Computed values

| formula | case | functional | remark | solution energy of N taking up HF and NH3 and giving off H2O [eV per N] | ΔE_vac(doped) − ΔE_vac(undoped) with ΔE_vac taken as dopant-side face minus far face [eV] |
|---|---|---|---|---|---|
| a free-standing (001) film of 6 cation layers cut from monoclinic (P21/c) HfO2 | 2×1 cell, bare, doped with 1 N for O and 1 F for O per 53 Å² cell, dopants in the outermost cation layer | LDA on r²SCAN+rVV10 geometries | not checked against measurements | 0.932 | -0.48 |